* Bi2AuNi (P-3m1, #164): HSE06 hybrid DFT incompressibility 89 GPa